Computed values

Ba at the Sr position (Ba$_{\mathrm{Sr}}$) in SrCa$_7$ (Fm$\bar{3}$m) (1 in 4) was studied in r²SCAN-L, where its density of states N(E) averaged over approximately E$_F$ ± 0.4 eV equals 1.204 states/eV per atom.
B at the N position (B$_{\mathrm{N}}$) (next to 3 Hf and 3 Sc) in Sc$_5$Hf$_3$N$_8$ (R$\bar{3}$m) (1 in 16) was studied in HSE06 hybrid DFT, where its energy of substitution equals 3.22 eV.
Al at the Ge position (Al$_{\mathrm{Ge}}$) (next to 2 Ge, 7 Si, 3 Ti and 2 Zr) in ZrTi$_3$Ge$_3$Si$_5$ (P2) (1 in 9) was studied in r2SCAN meta-GGA, where its density of states N(E) averaged over approximately E$_F$ ± 0.4 eV equals 0.373 states/eV per atom.
Al at the Si position (Al$_{\mathrm{Si}}$) (next to 2 Ge and 2 Si) in GeSi$_2$ (P2/m) (1 in 16) was studied in PET-OMAD-S (machine-learned potential), where its energy of substitution equals 0.56 eV.
Within DFT (PBEsol), the (100) surface of RbSnCl3 (P21/m) (22.0 Å film) is found to have an ionization potential (IP) of 5.79 eV.
Ta$_5$Mo$_4$ (I4/mmm) was studied in MACE-MPA-0 (machine-learned potential), where its V/N equals 17.0 Å³ per atom.
Within HSE06 hybrid DFT, NiSn$_4$ (P4/nbm) is found to have a density of states N(E) averaged over approximately E$_F$ ± 0.4 eV of 0.384 states/eV per atom.
Within WC, the (0001) ZrZn$_3$ surface (P6$_3$/mmc) (4.3 Å film) (remark: doubtful) is found to have a density of states N(E) averaged over approximately E$_F$ ± 0.2 eV of 0.844 states/eV per atom.
TiVO4 (Pmma) was studied in r2SCAN meta-GGA (remark: doubtful: the average over energy may be far from the value at the Fermi level itself, and can even change the other way), where its density of states N(E) averaged over approximately E$_F$ ± 0.4 eV equals 0.226 states/eV per atom.
Within r2SCAN meta-GGA, the (001) Ti$_2$VSi$_6$ surface (C222) (12.9 Å film) is found to have a surface energy σ of 1.93 J/m².
Ir at the Pt position (Ir$_{\mathrm{Pt}}$) in fluorite-type PtSn$_2$ (1 in 8) was studied in vdW-DF3-opt1 (remark: doubtful), where its density of states N(E) averaged over approximately E$_F$ ± 0.4 eV equals 0.334 states/eV per atom.
Ge (P42/mnm) was studied in TASK, where its calculated VBM–CBM gap equals 1.66 eV.
Within SevenNet-l3i5 (machine-learned potential), the (10$\bar{1}$0) GaAl$_2$N$_3$ surface (P31m) (9.4 Å film) is found to have a surface energy σ of 1.95 J/m².
A neutral Cd monovacancy (V$_{\mathrm{Cd}}$) in MgCdZn$_2$O$_4$ (P$\bar{4}$2m) (32-atom cell) was studied in DFT-LDA, where its net spin magnetisation per cell equals 2 μ_B and its largest atomic spin magnetic moment equals 0.346 μ_B.
Within HSE06 hybrid DFT, YRhF6 (No. 148) (remark: doubtful: it relaxed to a cell whose proportions differ from the given one's by over 8%) is found to have a calculated largest eigenvalue gap in the neighborhood of the Fermi level of 4.434 eV and a calculated HOMO-LUMO energy gap ΔE$_{HL}$ of 4.434 eV.
SrCrF$_5$ (C2/c) was studied in r2SCAN meta-GGA, where its a-axis length equals 9.296 Å, its unit-cell parameter b equals 6.715 Å and its c equals 7.713 Å.
S at the O position (S$_{\mathrm{O}}$) (next to 1 W) in hexagonal tungsten trioxide (P6$_3$/mcm) (1 in 18) was studied in r2SCAN meta-GGA, where its energy of substitution equals 3.24 eV.
Within DFT (PBEsol), Pb substituting for Ga in YPt4GaAl2 (R-3m) (1 in 4) is found to have a density of states N(E) averaged over approximately E$_F$ ± 0.4 eV of 0.283 states/eV per atom.
Within DFT (PBEsol), Sc at the Ti position (Sc$_{\mathrm{Ti}}$) in TiAgZn$_6$ (P4/mmm) (1 in 4) is found to have a density of states N(E) averaged over approximately E$_F$ ± 0.4 eV of 0.356 states/eV per atom.
A neutral Pt monovacancy (V$_{\mathrm{Pt}}$) (site 2 of 2) in K$_3$Pt$_2$O$_4$ (Cmcm) (36-atom cell, from the pure elements) was studied in r2SCAN meta-GGA, where its E$_f$ equals 2.30 eV.
Neutral Sn on the Fe site (Sn$_{\mathrm{Fe}}$) (next to 8 Fe and 3 Sn) in Fe$_5$Sn (P$\bar{3}$m1) (36-atom cell, Sn-rich) was studied in MACE-MPA-0 (machine-learned potential), where its E$_f$ equals 1.47 eV.
the (11$\bar{2}$0) Zr$_2$Ni$_3$CuGa$_2$ surface (P3m1) (4.1 Å film) was studied in DFT (PBEsol), where its work function Φ equals 4.39 eV.
Nb at the vanadium position (Nb$_{\mathrm{V}}$) in ZrVO$_4$F (C2/m) (1 in 4) was studied in DFT (PBEsol), where its calculated largest eigenvalue gap in the neighborhood of the Fermi level equals 2.816 eV and its calculated HOMO-LUMO energy gap ΔE$_{HL}$ equals 2.816 eV.
Within HSE06 hybrid DFT, a (0001) film of Co2Se3 (about 10 Å thick, with Mn for the outermost Co) is found to have a net spin moment of 0.40 μB/atom.